Calculated properties

HSE06 ΔSCF on r2SCAN geometries predicts that a metal with a share of the trapped electrons at an O vacancy (charge 0) in InGaZnO₄ (amorphous, low density, 4.75 g/cm³) (remark: not checked against measurements; a learned potential made the glass; some sites aren't minima in HSE06; some sites include a lasting rearrangement of the glass) has a maximum ΔE_B(In 3d) over 32 In-occupied sites, referenced to the mean for In in the defect-free film of 0.29 eV, an In 3d binding energy shift scatter (1σ, 32 sites where the selected atom is In) of 0.37 eV, an In 3d BE shift vs. the defect-free film's In mean (average of the 15 sites with 3 O as bonded neighbors) of -0.20 eV and an In 3d BE shift vs. the defect-free film's In mean (average of the 15 sites with 4 O as bonded neighbors) of -0.36 eV.